First-principles data

With SevenNet-l3i5 (machine-learned potential), we obtain for the (11-20) surface of MgHg2ZnS4 (R3m) (8.0 Å film) a γ_surf of 0.27 J/m². With PBEsol, we obtain for a Rh2MnSc(110) slab (Fm-3m) (6.5 Å film) a γ_surf of 1.98 J/m². Calculations on an Ag2IrY3(10-10) slab (P-3m1) (17.1 Å film) with vdW-DF-C09 (remark: doubtful: it includes the strain energy of another functional's geometry) yield a γ_surf of 1.53 J/m². With r2SCAN, we obtain for an Al3CrLa3Ge2(10-10) slab (P-62m) (18.6 Å film) a γ_surf of 1.06 J/m². Calculations on a Pd3Sc2Y(101) slab (P4/mmm) (9.4 Å film) with HSE06 (remark: doubtful: it includes the strain energy of another functional's geometry) yield a γ_surf of 1.47 J/m². With r2SCAN, we obtain for the (100) surface of Pd6CuZn2 (Fmmm) (4.0 Å film) a γ_surf of 1.66 J/m². Calculations on the (0001) surface of Pd3AuSn2Sb6 (R-3) (7.5 Å film) with PBEsol yield a γ_surf of 1.00 J/m². With r2SCAN, we obtain for an Al2In2AsSb3(11-20) slab (P3m1) (11.0 Å film) a γ_surf of 0.48 J/m². Calculations on a Zn3BeSe4(100) slab (I-42m) (8.3 Å film) with WC (remark: doubtful: it includes the strain energy of another functional's geometry) yield a γ_surf of 1.26 J/m². Calculations on a monoclinic ZnAs2(001) slab (11.7 Å film) with PBEsol+U (remark: doubtful: it includes the strain energy of another functional's geometry) yield a γ_surf of 0.64 J/m². With PET-OMat-S (machine-learned potential), we obtain for a HgCd4SSe4(100) slab (Imm2) (4.3 Å film) a γ_surf of 0.20 J/m². With SG4, we obtain for a Ni2ScSb(11-20) slab (P6_3/mmc) (10.5 Å film) (remark: doubtful: it includes the strain energy of another functional's geometry) a γ_surf of 1.65 J/m². With SCAN+rVV10, we obtain for a HgGeSe(100) slab (P2_1/m) (15.7 Å film) (remark: doubtful: it includes the strain energy of another functional's geometry) a γ_surf of 0.32 J/m². Calculations on an AlNaI4(100) slab (I-4) (10.7 Å film) with r2SCAN yield a γ_surf of 0.04 J/m². With r2SCAN, we obtain for a Ga2AgRhLa(100) slab (P4/nmm) (6.5 Å film) a γ_surf of 1.19 J/m². Calculations on a HgK2Cl4(001) slab (C2/m) (6.9 Å film) with PBEsol yield a γ_surf of 0.12 J/m². Calculations on a GaCuGe(110) slab (F-43m) (10.2 Å film) with LDA (remark: doubtful: it includes the strain energy of another functional's geometry) yield a γ_surf of 1.04 J/m². With HSE06, we obtain for the (11-20) surface of Y2Ni2Se (R-3m) (7.8 Å film) (remark: doubtful: it includes the strain energy of another functional's geometry) a γ_surf of 1.23 J/m². Calculations on a Zn3Mg2SSe4(010) slab (Cm) (8.1 Å film) with PBEsol yield a γ_surf of 0.45 J/m². Calculations on the (0001) surface of VRh3 (P63/mmc) (10.7 Å film) with r2SCAN yield a γ_surf of 2.52 J/m². With optB88-vdW, we obtain for the (11-20) surface of Zr2TaMoC4 (R3m) (6.4 Å film) (remark: doubtful: it includes the strain energy of another functional's geometry) a γ_surf of 3.15 J/m². Calculations on a Ru2YbSi2(100) slab (I4/mmm) (4.1 Å film) with HSE06 (remark: doubtful: it includes the strain energy of another functional's geometry) yield a γ_surf of 2.17 J/m². Calculations on the (110) surface of TiMoC (I41md) (6.0 Å film) with PET-OMat-S (machine-learned potential) yield a γ_surf of 2.67 J/m². Calculations on a Sn2CaTe3(11-20) slab (P-3m1) (4.5 Å film) with r2SCAN yield a γ_surf of 0.23 J/m². With PET-OMAD-S (machine-learned potential), we obtain for a Nb2Ta6Ti(0001) slab (P-3m1) (17.0 Å film) a γ_surf of 2.63 J/m². Calculations on an AgYBaSe3(110) slab (Cmcm) (4.0 Å film) with r²SCAN+rVV10 yield a γ_surf of 0.82 J/m². With BEEF-vdW, we obtain for a Mo3Ta4(11-20) slab (R3m) (11.3 Å film) (remark: doubtful: it includes the strain energy of another functional's geometry) a γ_surf of 2.72 J/m². With r²SCAN+rVV10, we obtain for a CsO3Cl(11-20) slab (R3m) (6.3 Å film) (remark: doubtful: it includes the strain energy of another functional's geometry) a γ_surf of 0.26 J/m². With PBEsol, we obtain for a LaSr2F8(001) slab (Immm) (18.2 Å film) a γ_surf of 0.61 J/m². Calculations on the (100) surface of TaRuRhGe (I-4m2) (8.0 Å film) with HSE06 (remark: doubtful: it includes the strain energy of another functional's geometry) yield a γ_surf of 2.69 J/m². With SevenNet-l3i5 (machine-learned potential), we obtain for the (010) surface of V3Se4 (C2/m) (6.7 Å film) (remark: not the ground state) a γ_surf of 0.66 J/m². With HSE06, we obtain for a Ga2Au2Y(100) slab (P4/nmm) (8.5 Å film) (remark: doubtful: it includes the strain energy of another functional's geometry) a γ_surf of 1.05 J/m².